## the reaction Ir(Me-amd)(CO)2* → Ir(CH3NC(CH3)NCH2)(CO)2* + H* on Ir(111) precovered with 1.9 Me-amd per nm², 1.61 nm² cell, Me-amd: N,N'-dimethylacetamidinate
harmonic transition-state theory on RPBE//rev-vdW-DF2 results
remark: may be too fast, as any rise to the separated fragments isn't counted; the reactant is unbound in this method, so this means little
log10 kf(200 °C) in s⁻¹: 7.3
log10 kf(300 °C) in s⁻¹: 8.3
log10 kf(400 °C) in s⁻¹: 9.0

## reaction Rh(C2H4)2(Cp)* → Rh(cyclo[CCHCHCHCH])(C2H4)2* + H* on Rh(211) precovered with 7.9 NH per nm², 1.78 nm² cell
harmonic transition-state theory on r²SCAN+rVV10//rev-vdW-DF2 results
remark: the same calculation in rev-vdW-DF2 missed its lab check on clean surfaces' barriers; the slab's lower magnetic state isn't used; may be too fast, as any rise to the separated fragments isn't counted
log10 kf(200 °C) in s⁻¹: 4.4
log10 kf(300 °C) in s⁻¹: 5.8
log10 kf(400 °C) in s⁻¹: 6.7
common logarithm of the reaction probability per surface collision from the gas phase at 300 °C, layer blocking not included: -3.1

## reaction Ru(dmbd)(CO)3* → Ru(CO)3* + dmbd* on Ru(10-15) precovered with 5.9 O per nm², 1.69 nm² cell, dmbd: 2,3-dimethylbutadiene
harmonic transition-state theory on r²SCAN+rVV10//rev-vdW-DF2 results
remark: the same calculation in rev-vdW-DF2 missed its lab check on clean surfaces' barriers; the layer rearranges into a higher form than its reference, and a lower one may exist; the search may have missed a lower arrangement of the layer; a lower path, on which other bonds change too, may exist; DFT didn't follow the whole path; may be too fast, as any rise to the separated fragments isn't counted
log10 kf(200 °C) in s⁻¹: 0.8
log10 kf(300 °C) in s⁻¹: 3.3
log10 kf(400 °C) in s⁻¹: 5.0
common logarithm of the reaction probability per surface collision from the gas phase at 300 °C, layer blocking not included: 0.0